Task: estimate the DFT-PBEsol result for monoclinic Al2B3N5 (C2, no. 5).
Answer: m_e* 0.40 m₀

Task: estimate the PET-MAD-S 1.6 (machine-learned potential) result for TaW2Mo (Pmmm).
Answer: polycrystalline shear modulus in the Voigt-Reuss-Hill approximation 97.73 GPa, Young's modulus (Voigt–Reuss–Hill average) 252.7 GPa, Poisson's ratio (Voigt–Reuss–Hill average) 0.293, longitudinal sound velocity v_l (polycrystalline) 4.511 km/s, v_t (polycrystal) 2.442 km/s and Debye characteristic temperature from elastic data 319.8 K

Q: What does DFT-r2SCAN give for rhombohedral BeS2Zn (R3m, no. 160) (remark: without LO-TO splitting)?
A: The highest Γ-point phonon frequency is 571 cm-1.

Task: estimate the DFT-PBEsol result for alpha-tantalum metal.
Answer: incompressibility 208 GPa
As measured, Ta (Im-3m) has a bulk modulus of 196 GPa (298 K).